With GFN1-xTB (tight binding), we obtain for ZrNbMo2S8 (P-6m2) (remark: doubtful: it relaxed to a cell whose proportions differ from the given one's by over 8%) a volume per atom of 18.4 Å^3/atom.

Calculations on GdLa3O (P4/mmm, no. 123) with PBEsol+U yield a near-Fermi-level density of states (DOS, window half-width ≈ 0.4 eV) of 0.965 states/eV per atom and a largest local magnetic moment (spin contribution) of 7.083 μ_B.